{"compound": "tetragonal SrSnO3", "method": "PBEsol+U+D3(BJ)-ATM", "highest zone-centre vibration of the computed cell [cm⁻¹]": 759.5}
{"compound": "RbCsIn2Se4", "space_group": "P-6m2, #187", "method": "r²SCAN", "formation energy [eV/atom]": -1.03}
{"compound": "BaSr2Zn", "space_group": "P4mm, #99", "method": "PET-OMAD-S (machine-learned potential)", "lowest optical phonon at the zone centre (negative if imaginary) [cm⁻¹]": 49.04}
{"compound": "ScTiMn4", "space_group": "F-43m", "system": "-3% biaxial strain in the (111) plane", "method": "GGA-PBEsol", "magnetic moment [μB/atom]": 0.23}
{"compound": "PtS", "space_group": "P42/mmc, #131", "system": "shear strain of +0.75% between the [110] and [001] directions", "method": "r²SCAN", "lowest optical phonon at the zone centre (negative if imaginary) [cm⁻¹]": 108.0}
{"compound": "AgGeSeF", "space_group": "P4/nmm, #129", "method": "LDA", "remark": "doubtful: it includes the strain energy of another functional's geometry", "formation energy [eV/atom]": -0.77}
{"compound": "NbIrCuAl", "space_group": "F-43m", "method": "GGA-PBEsol", "remark": "without LO-TO splitting", "highest zone-center phonon [cm-1]": 284}
{"compound": "oP10-CrB4", "method": "LDA", "remark": "doubtful: it includes the strain energy of another functional's geometry", "formation energy [eV/atom]": -0.35}